Simulation summary

amorphous Ga$_2$O$_3$ (a-Ga$_2$O$_3$), O atom (bonded to 3 Ga at 1.83 to 1.90 Å), defect-free, melt-quenched sample 6 by DFT-r2SCAN (remark: such values missed their lab check; a learned potential made the glass) → ¹⁷O C_Q 4.95 MHz, EFG tensor asymmetry 0.17
a shorted capacitor of wurtzite AlN (0001) between Ru(0001) electrodes, 8 cation planes thick, hcp Ru strained to fit the film, abrupt single-domain model, with 1/3 N removed for each outermost cation at its top interface by PBEsol on r2SCAN+rVV10 geometries (remark: not checked against measurements; a band edge may be pinned at the Fermi level; such voltages were far off in lab checks, mostly with the wrong sign) → built-in potential difference at zero D field (electron SBH, top minus bottom) -1.56 V